{"compound": "bare, unpassivated (100) MgO", "system": "surface Mg atom (bonded to 5 O, and to O of the adsorbate; 0.1 Å above the adsorbate-free surface's top heavy atom; one of 2 alike) beside adsorbed atomic O, coverage 0.71 × 10¹⁴ cm⁻²", "method": "PBEsol ΔSCF on r²SCAN+rVV10 geometries", "XPS chemical shift of Mg 2p3/2 from the substrate component [eV]": 0.81}